CoCp(CO)2 adsorbed on hydroxylated monoclinic HfO2(-111), with 2.3 terminal OH and 2.3 bridging OH per nm² (coverage 0.76 per nm², intact) was studied in r2SCAN+rVV10 (remark: a bond of the surface opens), where its shortest bond from adsorbate Co to surface Hf equals 3.10 Å, its shortest bond from adsorbate O to surface Hf equals 2.20 Å, its shortest bond from adsorbate C to surface O equals 1.34 Å, its maximum adsorption-induced Co–C bond length change equals 0.126 Å, its maximum adsorption-induced C–O bond length change equals 0.124 Å and its maximum change in C–C bond length upon adsorption equals -0.015 Å.